Bi2OS2 in C2/m, no. 12 | r²SCAN+rVV10 | hole mass along the b-axis 1.8 m_0 | hole effective mass mh* at 5° from [100] 2.5 m_0 | hole effective mass at 5° from the normal to the ab plane 2.7 m_0
Ba2PtAu3 in Pmm2 | r2SCAN | N(EF) including spin-orbit coupling 0.34 per eV per atom
iron platinum (FePt) in Cm, no. 8 | HSE06 | calculated band-gap energy 0.00 eV [measured: FePt (P4/mmm): band gap = 0 eV (metallic, no gap)]
Mg3VI8 in R-3m, no. 166 | r²SCAN+U+rVV10 | magnetic moment 0.00 μB per atom